{"compound": "PbSi5", "space_group": "P3m1, no. 156", "method": "SCAN", "density of states within about 0.4 eV of the Fermi level [states/eV per atom]": 0.107}
{"compound": "TiSi", "space_group": "Cmmm, no. 65", "system": "Hf on the Ti site, doped with 25% hafnium", "method": "r2SCAN meta-GGA", "density of states within about 0.4 eV of the Fermi level [states/eV per atom]": 0.554}
{"compound": "Nb", "system": "substitutional Pb, 1 out of 32", "method": "DFT (PBEsol)", "density of states within about 0.4 eV of the Fermi level [states/eV per atom]": 1.234}
{"compound": "TaNbC", "space_group": "P3m1, no. 156", "system": "Mo on the Ta site, 1 out of 9", "method": "DFT (PBE)", "density of states within about 0.4 eV of the Fermi level [states/eV per atom]": 0.383}
{"compound": "LiNiZn2", "space_group": "Fm-3m, no. 225", "method": "DFT (PBE)", "density of states within about 0.4 eV of the Fermi level [states/eV per atom]": 0.375}
{"compound": "Hf2ZrTiN4", "space_group": "C2/m, no. 12", "system": "neutral Ti on the Zr site, 32-site supercell", "method": "DFT-LDA", "density of states within about 0.4 eV of the Fermi level [states/eV per atom]": 0.383}
{"compound": "PtAlGa", "space_group": "F-43m", "method": "DFT-LDA", "remark": "doubtful", "density of states within about 0.4 eV of the Fermi level [states/eV per atom]": 0.335}
{"compound": "CuTe", "system": "sheet", "method": "DFT-LDA", "density of states within about 0.4 eV of the Fermi level [states/eV per atom]": 0.322}
{"compound": "Nb3Sb", "space_group": "Pm-3n, no. 223", "method": "r2SCAN meta-GGA", "density of states within about 0.4 eV of the Fermi level [states/eV per atom]": 0.684, "shear modulus (Hill average) [GPa]": 86.88, "Young's modulus (Hill average) [GPa]": 224.6, "elastic constant C11 [GPa]": 330.4, "elastic constant C12 [GPa]": 105.7, "elastic constant C44 [GPa]": 73.08}
{"compound": "pyrite-type AuSb2", "system": "Bi on the Sb site, 1 out of 16", "method": "PBEsol+D3(BJ)", "density of states within about 0.4 eV of the Fermi level [states/eV per atom]": 0.405}
{"compound": "Fe5Co4Ni", "space_group": "Cmmm, no. 65", "method": "WC", "density of states within about 0.4 eV of the Fermi level [states/eV per atom]": 0.917, "spin polarisation near the Fermi level [%]": -63.41, "largest spin moment on one atom [μB]": 2.715}
{"compound": "SnPt2Se6", "space_group": "P-3m1", "method": "DFT-LDA", "density of states within about 0.4 eV of the Fermi level [states/eV per atom]": 0.160}
{"compound": "K2RuMoO6", "space_group": "P4/mmm, no. 123", "system": "Ga on the Ru site, 1 out of 4", "method": "DFT (PBE)", "density of states within about 0.4 eV of the Fermi level [states/eV per atom]": 0.334}
{"compound": "Ag3In4Sb", "space_group": "Pm", "system": "Pb substituting for Ag (next to 1 Ag and 6 In), 16.7% Pb", "method": "DFT-LDA", "density of states within about 0.4 eV of the Fermi level [states/eV per atom]": 0.384}
{"compound": "TaW2Mo2N5", "space_group": "P-6m2, no. 187", "system": "neutral Mo-site vacancy, 40-site supercell", "method": "optB86b-vdW", "density of states within about 0.4 eV of the Fermi level [states/eV per atom]": 0.444}
{"compound": "FeCoNi2", "space_group": "Cm, no. 8", "method": "LAK", "density of states within about 0.4 eV of the Fermi level [states/eV per atom]": 0.834, "spin polarisation near the Fermi level [%]": -69.49, "largest spin moment on one atom [μB]": 2.992}
{"compound": "TaW2N3", "space_group": "P31c, no. 159", "system": "neutral W-site vacancy (site 1 of 2), 36-site supercell", "method": "r2SCAN meta-GGA", "density of states within about 0.4 eV of the Fermi level [states/eV per atom]": 0.324}
{"compound": "Hf2V2GeSi", "space_group": "P4mm, no. 99", "system": "neutral Si on the Ge site, 24-site supercell", "method": "r2SCAN+SOC", "density of states within about 0.4 eV of the Fermi level [states/eV per atom]": 0.426}
{"compound": "Hf3Cu4Ge2", "space_group": "P-62m, no. 189", "method": "DFT-LDA", "density of states within about 0.4 eV of the Fermi level [states/eV per atom]": 0.325}
{"compound": "Si3CGe2", "space_group": "Cm", "system": "As substituting for Ge (site 4 of 4), 12.5% As", "method": "DFT (PBEsol)", "density of states within about 0.4 eV of the Fermi level [states/eV per atom]": 0.142}
{"compound": "W3Mo5N8", "space_group": "P-6m2, no. 187", "system": "P on the N site (site 4 of 4), doped with 12.5% phosphorus", "method": "r2SCAN meta-GGA", "density of states within about 0.4 eV of the Fermi level [states/eV per atom]": 0.403}
{"compound": "HfTi2N3", "space_group": "Immm, no. 71", "method": "r2SCAN meta-GGA", "density of states within about 0.4 eV of the Fermi level [states/eV per atom]": 0.406}
{"compound": "Ru4Pb4O13", "space_group": "I-4m2, no. 119", "system": "neutral O-site vacancy (site 1 of 3), 42-site supercell", "method": "DFT (PBE)", "density of states within about 0.4 eV of the Fermi level [states/eV per atom]": 0.558}
{"compound": "In3Te4", "space_group": "Fd-3m", "method": "DFT (PBEsol)", "density of states within about 0.4 eV of the Fermi level [states/eV per atom]": 0.326}
{"compound": "TiSnPtSe6", "space_group": "P3m1", "method": "PBE+D3(BJ)", "density of states within about 0.4 eV of the Fermi level [states/eV per atom]": 0.277}
{"compound": "KTiZrSnO6", "space_group": "Cm", "method": "DFT-LDA", "remark": "doubtful: the average over energy may be far from the value at the Fermi level itself, and can even change the other way", "density of states within about 0.4 eV of the Fermi level [states/eV per atom]": 0.247}
{"compound": "Zr5SiSb3", "space_group": "P6_3/mcm, no. 193", "system": "Sn on the Sb site, doped with 16.7% tin", "method": "DFT (PBE)", "density of states within about 0.4 eV of the Fermi level [states/eV per atom]": 0.423}
{"compound": "Mg2Hg", "space_group": "Pnma, no. 62", "method": "r2SCAN+rVV10", "density of states within about 0.4 eV of the Fermi level [states/eV per atom]": 0.298}
{"compound": "WMoSi4", "space_group": "P4/mmm, no. 123", "system": "vanadium on the W site, 1 out of 4", "method": "DFT (PBE)", "density of states within about 0.4 eV of the Fermi level [states/eV per atom]": 0.192}
{"compound": "CaPt3O4", "space_group": "Pm-3n", "system": "neutral Pt-on-Ca antisite, 32-atom cell", "method": "DFT (PBEsol)", "density of states within about 0.4 eV of the Fermi level [states/eV per atom]": 0.393}
{"compound": "TaMoSe4", "space_group": "P-6m2, no. 187", "method": "rVV10", "density of states within about 0.4 eV of the Fermi level [states/eV per atom]": 0.370}
{"compound": "NbMoS4", "space_group": "Cm", "system": "Ta substituting for Nb, 25% Ta", "method": "DFT (PBEsol)", "remark": "doubtful", "density of states within about 0.4 eV of the Fermi level [states/eV per atom]": 0.425}